| formula | system | functional | remark | result |
|---|---|---|---|---|
| CHNH adsorbed on Cu(111) | - | RPBE//rev-vdW-DF2 | the same calculation in rev-vdW-DF2 missed its lab check | ΔE$_{form}$ with CH$_4$, NH$_3$ and H$_2$ gases as the energy reference 3.10 eV |
| CH$_2$OH/Ir(111) adsorption system | - | optB88-vdW//rev-vdW-DF2 | the same calculation in rev-vdW-DF2 missed its lab check | ΔE$_{form}$ with CH$_4$, H$_2$O and H$_2$ gases as the energy reference 0.73 eV |
| RuCl adsorbed on Ru(0001) precovered with 11.8 O per nm² | 1.02 nm² cell | RPBE//rev-vdW-DF2 | the same calculation in rev-vdW-DF2 missed its lab check on clean surfaces | formation energy (reference species: Ru(s), HCl(g), H$_2$(g)) 0.93 eV; adsorption energy relative to that on the clean surface (positive = destabilized) 1.10 eV |
| SiH3SiH2SiH2 adsorbed on Si-terminated hexagonal MoSi2(10-11) | - | rev-vdW-DF2 | this method missed its lab check; a bond is so stretched that an adsorbate may be little more than its pieces; some starts fell apart, so it may be short-lived | ΔE$_{form}$ (ref. SiH$_4$(g) and H$_2$(g)) -1.15 eV |
| CHNH/Ni(111) adsorption system | - | r2SCAN+rVV10//rev-vdW-DF2 | the same calculation in rev-vdW-DF2 missed its lab check | ΔE$_{form}$ with CH$_4$, NH$_3$ and H$_2$ gases as the energy reference 1.35 eV |
| Al(N(CH3)3) adsorbed on Al/Ir-terminated IrAl(110) | - | rev-vdW-DF2 | this method missed its lab check | reaction energy to form it from solid aluminum and gaseous CH$_4$, NH$_3$ and H$_2$ 0.17 eV |
| SiH$_3$ on Ni/Si-terminated NiSi(111) with 2.6 preadsorbed Si atoms per nm² | 1.16 nm² cell | optB88-vdW//rev-vdW-DF2 | the same calculation in rev-vdW-DF2 missed its lab check on clean surfaces | ΔE$_{form}$ (ref. SiH$_4$(g) and H$_2$(g)) -0.64 eV; adsorption energy relative to that on the clean surface (positive = destabilized) 0.24 eV |
| fluorine-on-oxygen substitutional defect in InGaZnO$_4$ (amorphous, 3 K/ps cooling) | at an O site originally bonded to Zn at 1.99 Å, In at 2.03 Å, In at 2.05 Å, Fermi level at the conduction band minimum, against ½F2 and ½O2 | HISS | a learned potential made the glass; not checked against measurements; one site in one model; the ion has left its site, so it's more like an interstitial near a neutral vacancy | formation energy in charge state -1 0.16 eV |
| CH$_3$CO/Mo(321) adsorption system | - | optB88-vdW//rev-vdW-DF2 | the same calculation in rev-vdW-DF2 missed its lab check | ΔE$_{form}$ with CH$_4$, H$_2$O and H$_2$ gases as the energy reference 0.53 eV |
| adsorbed Ti(NH$_3$)Br$_3$ on N/Ti-terminated TiN(100) | - | r2SCAN+rVV10//rev-vdW-DF2 | the same calculation in rev-vdW-DF2 missed its lab check | reaction energy to form it from solid titanium and gaseous HBr, NH$_3$ and H$_2$ -8.03 eV |
| RhCl adsorbed on Rh(211) | - | rev-vdW-DF2 | this method missed its lab check | formation energy (reference species: Rh(s), HCl(g), H$_2$(g)) -1.17 eV |
| atomic Ta adsorbed on Al-terminated Al3Ta(110) | - | rev-vdW-DF2 | this method missed its lab check | E$_f$ vs. bulk Ta 2.20 eV |
| SiH$_2$Br(ads) on TiSi$_2$(021) (C49 structure, Si termination, a < c < b) | - | r2SCAN+rVV10//rev-vdW-DF2 | the same calculation in rev-vdW-DF2 missed its lab check | ΔE$_{form}$ with SiH$_4$, HBr and H$_2$ gases as the energy reference -1.87 eV |
| near-interface O vacancy in SiO$_2$/4H-SiC(11$\bar{2}$0) | 1.7 Å into the amorphous SiO2 from interface 2, at a site bonded to 2 Si, Fermi level at the VBM of 4H-SiC, against O2 molecules | HISS | one site in one model; the carrier is trapped on other atoms nearby; the defect moves or rebonds away from this site; not checked against measurements | defect formation energy in charge state -2 14.04 eV |
| adsorbed CCN on Al/Ni-terminated NiAl(110) | - | optB88-vdW//rev-vdW-DF2 | the same calculation in rev-vdW-DF2 missed its lab check | ΔE$_{form}$ with CH$_4$, NH$_3$ and H$_2$ gases as the energy reference 4.30 eV |
| CNH$_2$ adsorbed on Ru/Si-terminated CsCl-type RuSi(110) | - | RPBE//rev-vdW-DF2 | the same calculation in rev-vdW-DF2 missed its lab check | ΔE$_{form}$ with CH$_4$, NH$_3$ and H$_2$ gases as the energy reference 2.37 eV |
| SiH2N(C(CH3)(NCH3))(CH3) adsorbed on Si-terminated MnP-type RhSi(011) (axes b < a < c) | - | r2SCAN+rVV10//rev-vdW-DF2 | the same calculation in rev-vdW-DF2 missed its lab check | formation energy relative to CH$_4$(g), NH$_3$(g), SiH$_4$(g) and H$_2$(g) 1.78 eV |
| Ir(CH$_2$CCH$_2$) on the silicon-terminated IrSi(011) surface, Miller index referred to axes b < a < c | - | RPBE//rev-vdW-DF2 | the same calculation in rev-vdW-DF2 missed its lab check | formation energy (reference species: Ir(s), CH$_4$(g), H$_2$(g)) 4.36 eV |
| CNH$_2$ adsorbed at the Al-terminated γ-TiAl(110) surface | - | r2SCAN+rVV10//rev-vdW-DF2 | the same calculation in rev-vdW-DF2 missed its lab check; the slab's lower magnetic state isn't used | ΔE$_{form}$ with CH$_4$, NH$_3$ and H$_2$ gases as the energy reference 1.08 eV |
| O-vacancy defect near the interface of an amorphous SiO$_2$ film on amorphous InGaZnO$_4$ | 5.6 Å into the amorphous SiO2 from interface 2, at a site bonded to 2 Si, Fermi level at the VBM of amorphous InGaZnO4, against O2 molecules | HISS | one site in one model; not checked against measurements | defect formation energy in charge state +1 3.97 eV; defect formation energy in charge state 0 5.15 eV |
| one F atom replacing one O atom in a-Ga$_2$O$_3$ | at an O site originally bonded to Ga at 1.90 Å, Ga at 1.90 Å, Ga at 1.98 Å, Fermi level at the conduction band minimum, against ½F2 and ½O2 | DD-PBE0 | a learned potential made the glass; not checked against measurements; one site in one model | formation energy in charge state +1 0.88 eV; formation energy in charge state -1 -0.19 eV |
| an O vacancy near the interface of amorphous HfO2 on amorphous InGaZnO4 | 4.3 Å into the amorphous HfO2 from interface 1, at a site bonded to 3 Hf, Fermi level at the VBM of amorphous InGaZnO4, against O2 molecules | r2SCAN | one site in one model; a nearby site is lower; a lower state of another sort isn't counted; includes a wider rearrangement of the stack; a lower structure may be missing; not checked against measurements | defect formation energy in charge state +2 0.00 eV |
| fluorine interstitial defect in amorphous In-Ga-Zn oxide of metal composition In:Ga:Zn = 2:1:1 | at a site where it rests at charge -1 as a fluoride ion, with F bonded to Ga at 2.05 Å, In at 2.41 Å, Fermi level at the conduction band minimum, against ½F2 | HISS | a learned potential made the glass; not checked against measurements; one site in one model | formation energy in charge state -1 -2.87 eV |
| Al(CH3CH(CH2)CH3) adsorbed on Al-terminated RuAl(100) | - | rev-vdW-DF2 | this method missed its lab check | formation energy (reference species: Al(s), CH$_4$(g), H$_2$(g)) 2.86 eV |
| a-InGaZnO (In:Ga:Zn = 4:2:3) with one O atom replaced by N | at an O site originally bonded to Zn at 2.08 Å, In at 2.11 Å, In at 2.18 Å, In at 2.21 Å, Fermi level at the conduction band minimum, against ½N2 and ½O2 | HISS | a learned potential made the glass; not checked against measurements, and a related check on crystals missed; one site in one model | formation energy in charge state +1 6.51 eV; formation energy in charge state -1 4.17 eV |
| adsorbed SiH$_2$N(C(CH$_3$)(NCH$_3$))(CH$_3$) on the Si-terminated NiSi$_2$(111) surface | - | r2SCAN+rVV10//rev-vdW-DF2 | the same calculation in rev-vdW-DF2 missed its lab check | formation energy relative to CH$_4$(g), NH$_3$(g), SiH$_4$(g) and H$_2$(g) 3.05 eV |
| substitutional nitrogen impurity (N_O) in an amorphous oxide of In and Zn in the atomic ratio 2:1 | at an O site originally bonded to Zn at 1.90 Å, In at 2.05 Å, In at 2.08 Å, Fermi level at the conduction band minimum, against ½N2 and ½O2 | HSE06 | a learned potential made the glass; not checked against measurements, and a related check on crystals missed; one site in one model | formation energy in charge state +1 4.61 eV |